Calculated properties

At the DFT (PBEsol) level, LaPdPb2 in P4/mmm shows a calculated band gap E_g of 0.00 eV.